* Ac<sub>4</sub>NiRhBr<sub>2</sub> (space group No. 10): r²SCAN+rVV10 absorption cross section per particle volume (C<sub>abs</sub>/V) for a small sphere immersed in water, 400 to 700 nm 20 μm²/μm³, absorption cross section per particle volume (C<sub>abs</sub>/V) for a small sphere immersed in water, 700 to 1350 nm 7.7 μm²/μm³
* Sc<sub>5</sub>IrPt<sub>2</sub>In<sub>2</sub> (space group No. 127): r²SCAN absorption cross section per particle volume (C<sub>abs</sub>/V) for a small sphere immersed in water, 400 to 700 nm 16 μm²/μm³, absorption cross section per particle volume (C<sub>abs</sub>/V) for a small sphere immersed in water, 700 to 1350 nm 4.9 μm²/μm³
* Y<sub>2</sub>Ni<sub>3</sub>ZnSi<sub>4</sub> (space group No. 115): r²SCAN absorption cross section per particle volume (C<sub>abs</sub>/V) for a small sphere immersed in water, 400 to 700 nm 16 μm²/μm³, absorption cross section per particle volume (C<sub>abs</sub>/V) for a small sphere immersed in water, 700 to 1350 nm 8.7 μm²/μm³
* Cu<sub>6</sub>AlSi (space group No. 123): r²SCAN absorption cross section per particle volume (C<sub>abs</sub>/V) for a small sphere immersed in water, 400 to 700 nm 23 μm²/μm³, absorption cross section per particle volume (C<sub>abs</sub>/V) for a small sphere immersed in water, 700 to 1350 nm 3.1 μm²/μm³
* Sc<sub>5</sub>GeS<sub>5</sub> (space group No. 12): r²SCAN absorption cross section per particle volume (C<sub>abs</sub>/V) for a small sphere immersed in water, 400 to 700 nm 12 μm²/μm³, absorption cross section per particle volume (C<sub>abs</sub>/V) for a small sphere immersed in water, 700 to 1350 nm 6.4 μm²/μm³
* Cu<sub>2</sub>Ge (space group No. 139): r²SCAN absorption cross section per particle volume (C<sub>abs</sub>/V) for a small sphere immersed in water, 400 to 700 nm 14 μm²/μm³, absorption cross section per particle volume (C<sub>abs</sub>/V) for a small sphere immersed in water, 700 to 1350 nm 4.2 μm²/μm³
* La<sub>2</sub>Cu<sub>3</sub>AgAs<sub>4</sub> (space group No. 115): r²SCAN absorption cross section per particle volume (C<sub>abs</sub>/V) for a small sphere immersed in water, 400 to 700 nm 13 μm²/μm³, absorption cross section per particle volume (C<sub>abs</sub>/V) for a small sphere immersed in water, 700 to 1350 nm 6.2 μm²/μm³
* Pd<sub>7</sub>GeAs<sub>2</sub> (space group No. 139): r²SCAN absorption cross section per particle volume (C<sub>abs</sub>/V) for a small sphere immersed in water, 400 to 700 nm 18 μm²/μm³, absorption cross section per particle volume (C<sub>abs</sub>/V) for a small sphere immersed in water, 700 to 1350 nm 4.3 μm²/μm³
* Cu<sub>5</sub>Ge (space group No. 12): r²SCAN absorption cross section per particle volume (C<sub>abs</sub>/V) for a small sphere immersed in water, 400 to 700 nm 21 μm²/μm³, absorption cross section per particle volume (C<sub>abs</sub>/V) for a small sphere immersed in water, 700 to 1350 nm 2.7 μm²/μm³
* La<sub>6</sub>IrPd<sub>5</sub> (space group No. 71): r²SCAN absorption cross section per particle volume (C<sub>abs</sub>/V) for a small sphere immersed in water, 400 to 700 nm 17 μm²/μm³, absorption cross section per particle volume (C<sub>abs</sub>/V) for a small sphere immersed in water, 700 to 1350 nm 8.3 μm²/μm³
* CaAu2Al3 (space group C2/m): r²SCAN absorption cross section per particle volume (C<sub>abs</sub>/V) for a small sphere immersed in water, 400 to 700 nm 21 μm²/μm³, absorption cross section per particle volume (C<sub>abs</sub>/V) for a small sphere immersed in water, 700 to 1350 nm 4.7 μm²/μm³
* BaMgCuSn<sub>2</sub> (space group No. 119): r²SCAN absorption cross section per particle volume (C<sub>abs</sub>/V) for a small sphere immersed in water, 400 to 700 nm 15 μm²/μm³, absorption cross section per particle volume (C<sub>abs</sub>/V) for a small sphere immersed in water, 700 to 1350 nm 7.4 μm²/μm³
* W3Mo4Cr (space group P4/mmm): r²SCAN absorption cross section per particle volume (C<sub>abs</sub>/V) for a small sphere immersed in water, 400 to 700 nm 9.5 μm²/μm³, absorption cross section per particle volume (C<sub>abs</sub>/V) for a small sphere immersed in water, 700 to 1350 nm 4.5 μm²/μm³
* Au7Sn (space group C2/m): r²SCAN absorption cross section per particle volume (C<sub>abs</sub>/V) for a small sphere immersed in water, 400 to 700 nm 23 μm²/μm³, absorption cross section per particle volume (C<sub>abs</sub>/V) for a small sphere immersed in water, 700 to 1350 nm 2.5 μm²/μm³
* Mg (space group No. 139): r²SCAN absorption cross section per particle volume (C<sub>abs</sub>/V) for a small sphere immersed in water, 400 to 700 nm 4.2 μm²/μm³, absorption cross section per particle volume (C<sub>abs</sub>/V) for a small sphere immersed in water, 700 to 1350 nm 0.80 μm²/μm³
* Ca<sub>4</sub>Rh<sub>2</sub>CuZn (space group No. 187): r²SCAN+rVV10 absorption cross section per particle volume (C<sub>abs</sub>/V) for a small sphere immersed in water, 400 to 700 nm 27 μm²/μm³, absorption cross section per particle volume (C<sub>abs</sub>/V) for a small sphere immersed in water, 700 to 1350 nm 11 μm²/μm³
* CaIrSn<sub>5</sub> (space group No. 123): r²SCAN absorption cross section per particle volume (C<sub>abs</sub>/V) for a small sphere immersed in water, 400 to 700 nm 11 μm²/μm³, absorption cross section per particle volume (C<sub>abs</sub>/V) for a small sphere immersed in water, 700 to 1350 nm 4.2 μm²/μm³
* Zr<sub>6</sub>IrSn<sub>2</sub> (space group No. 189): r²SCAN absorption cross section per particle volume (C<sub>abs</sub>/V) for a small sphere immersed in water, 400 to 700 nm 16 μm²/μm³, absorption cross section per particle volume (C<sub>abs</sub>/V) for a small sphere immersed in water, 700 to 1350 nm 5.1 μm²/μm³
* CaNi<sub>4</sub>Ga<sub>8</sub> (space group No. 139): r²SCAN absorption cross section per particle volume (C<sub>abs</sub>/V) for a small sphere immersed in water, 400 to 700 nm 13 μm²/μm³, absorption cross section per particle volume (C<sub>abs</sub>/V) for a small sphere immersed in water, 700 to 1350 nm 4.8 μm²/μm³
* LiBaTe<sub>2</sub> (space group No. 129): r²SCAN+rVV10 absorption cross section per particle volume (C<sub>abs</sub>/V) for a small sphere immersed in water, 400 to 700 nm 13 μm²/μm³, absorption cross section per particle volume (C<sub>abs</sub>/V) for a small sphere immersed in water, 700 to 1350 nm 23 μm²/μm³
* La<sub>2</sub>Rh<sub>4</sub>PdSb<sub>3</sub> (space group No. 115): r²SCAN absorption cross section per particle volume (C<sub>abs</sub>/V) for a small sphere immersed in water, 400 to 700 nm 17 μm²/μm³, absorption cross section per particle volume (C<sub>abs</sub>/V) for a small sphere immersed in water, 700 to 1350 nm 6.1 μm²/μm³
* Ni<sub>4</sub>GaP (space group No. 26): r²SCAN absorption cross section per particle volume (C<sub>abs</sub>/V) for a small sphere immersed in water, 400 to 700 nm 16 μm²/μm³, absorption cross section per particle volume (C<sub>abs</sub>/V) for a small sphere immersed in water, 700 to 1350 nm 4.8 μm²/μm³
* SrYPd2Al4 (space group Amm2): r²SCAN absorption cross section per particle volume (C<sub>abs</sub>/V) for a small sphere immersed in water, 400 to 700 nm 20 μm²/μm³, absorption cross section per particle volume (C<sub>abs</sub>/V) for a small sphere immersed in water, 700 to 1350 nm 7.0 μm²/μm³
* NiIrP (space group F-43m): r²SCAN absorption cross section per particle volume (C<sub>abs</sub>/V) for a small sphere immersed in water, 400 to 700 nm 19 μm²/μm³, absorption cross section per particle volume (C<sub>abs</sub>/V) for a small sphere immersed in water, 700 to 1350 nm 5.3 μm²/μm³